- Sr2Au4Zn3Ga (space group #115), Va_Zn[0] center (4-fold site), 30-atom cell: HSE average DOS within approximately ±0.4 eV of the Fermi level 0.376 states/eV per atom
- Y4InSe3 (space group #139), (1 0 0) surface, 14.5 Å film: r²SCAN γ_surf 0.6 J/m^2
- NdSF (space group #129): TASK maximum spin magnetic moment on a single atom 2.919 μ_B
- InSe (space group #8): r²SCAN+D3(BJ) bulk modulus B 26 GPa; vs measured: InSe (γ, R3m): bulk modulus = 24 GPa (single crystal, single-crystal XRD)
- Pt5Au (space group #123): TM (remark: doubtful: it includes the strain energy of another functional's geometry) formation enthalpy 0.0 eV/atom
- K2PdTe2 (space group Immm), (100) surface, 12.0 Å film: vdW-DF-cx work function φ 3.2 eV
- La4SnAsS2 (space group #10), P_As center, 1 in 4: r²SCAN+SOC average DOS within approximately ±0.4 eV of the Fermi level 0.329 states/eV per atom
- Ge5Se2Te3 (space group Cm), neutral Ge vacancy (site 5 of 5), 30-atom cell, from the pure elements: r²SCAN ΔE_f 0.3 eV
- Li5ReN4 (space group Pmmn), (010) surface, 6.7 Å film: GGA-PBEsol ionization potential (IP) 4.0 eV
- NiTa2F12 (space group #2), free-standing 2D crystal, 1 layer: rVV10 cleavage energy 0.3 J/m^2
- CoAg (space group #164), (10-10) surface, 7.0 Å film: GGA-PBEsol net spin moment 0.9 Bohr magnetons per atom
- Ni2Al9 (space group #14), Zn_Al center (site 5 of 5), 1 in 36: GGA-PBEsol substitutional energy 0.2 eV
- CsRbTl2I4 (space group P2/m), Pb substituting for Tl (site 1 of 2), 1 in 8: r²SCAN+rVV10 substitutional energy 1.5 eV
- WO3 (space group #221), Cu_W center, 12.5% Cu: r²SCAN a-axis lattice constant 3.800 Å, average distance from the dopant site to its 6 nearest neighbors 1.938 Å, relative variation of the volume per atom 0.286 %
- Pt3S4Te2 (space group #12), Va_Te[0] center, 27-atom cell, from the pure elements: r²SCAN (remark: doubtful: it includes the strain energy of another functional's geometry) ΔE_f 1.7 eV
- TaRu2Ge (space group I4/mmm), (100) surface, 8.3 Å film: GGA-PBEsol calculated E_gap 0.0 eV